1. C6P2O5 (C2, monoclinic): r2SCAN meta-GGA calculated energy gap 0.1 eV
2. Sm4Fe3GeO12 (R-3): HSE06 hybrid DFT (remark: 4f levels left out) calculated energy gap 0.0 eV
3. Li2LuBiI6 (P21/m, monoclinic): HSE06 hybrid DFT calculated energy gap 1.7 eV
4. rubidium tetrabromoaurate(III) (P21/c, monoclinic): HSE06 hybrid DFT calculated energy gap 2.5 eV
5. imiterite (Ag2HgS2) (P21/c): DD-RSH-CAM with spin-orbit coupling calculated energy gap 1.5 eV
6. MnRuP (P-62m, hexagonal): r2SCAN meta-GGA calculated energy gap 0.0 eV
7. Rb2TlLuF6 (P-1): HSE06 hybrid DFT calculated energy gap 5.9 eV
8. TlLaSe2 (Amm2, orthorhombic): HSEsol calculated energy gap 0.3 eV
9. ZnZrN2 (Pna21, orthorhombic): HSE06 hybrid DFT calculated energy gap 3.8 eV
10. Cs3BaClF4 (I4/mcm, tetragonal): r2SCAN meta-GGA calculated energy gap 4.9 eV
11. cadmium hexafluorozirconate (Fm-3m, cubic): PBE0 calculated energy gap 9.0 eV
12. potassium chlorate(VII) (P6222, hexagonal): DD-r2SCANH calculated energy gap 11.4 eV [measured: KClO4 (Pnma): band gap = 6.0 eV (approximate value)]
13. Lu2CoRuO6 (P21/m, monoclinic): r2SCAN+U calculated energy gap 0.8 eV
14. distorted antiperovskite Ca3AsN, start: r²SCAN: GW (G0W0@r2SCAN) calculated energy gap 2.1 eV
15. Rb2Pt3Se4 (R-3m, rhombohedral): HSEsol calculated energy gap 2.2 eV
16. K6BiH2Br (Pmn21): DD-RSH-CAM with spin-orbit coupling calculated energy gap 2.2 eV
17. Ge2SiO6 (C2, monoclinic): DD-r2SCANH with spin-orbit coupling calculated energy gap 8.4 eV
18. Ba4Hg5O8I2 (P-1, triclinic): HSE06 hybrid DFT calculated energy gap 2.8 eV
19. Cs2PdH4 (P42/mnm, tetragonal): HSE06 hybrid DFT calculated energy gap 4.2 eV
20. Ba2MgCl6 (Fm-3m, cubic): DD-r2SCANH with spin-orbit coupling calculated energy gap 7.0 eV
21. Lu2OSe2 (Pnma, orthorhombic): HSE06 hybrid DFT calculated energy gap 2.7 eV
22. Na2(N3)F (R-3m, rhombohedral): HSE06 hybrid DFT calculated energy gap 5.4 eV
23. dilithium metasilicate (Cmc21, orthorhombic): GW (G0W0@r2SCAN) calculated energy gap 9.0 eV
24. Ba2LaSbO6 (Fm-3m, cubic): DD-r2SCANH with spin-orbit coupling calculated energy gap 7.0 eV